Crystal  Symmetry  Method  Mean atomic volume [Å^3/atom]
CsRbHgTe  P4$_{2}$22  TM  40.7